First-principles data

According to DFT (PBE), Cu2Ga2S3Se (I4/mmm, tetragonal) (remark: doubtful: it includes the strain energy of another functional's geometry) has a mixing enthalpy with respect to P4/mmm CuGaSe2 and P4/mmm CuGaS2 of 21.84 meV per atom. At the DFT (PBEsol) level, Cu2Ga2SSe3 (I4/mmm, tetragonal) (remark: doubtful: the cell and its end members may not have kept one structure) shows a mixing enthalpy with respect to P4/mmm CuGaSe2 and P4/mmm CuGaS2 of 3.073 meV per atom.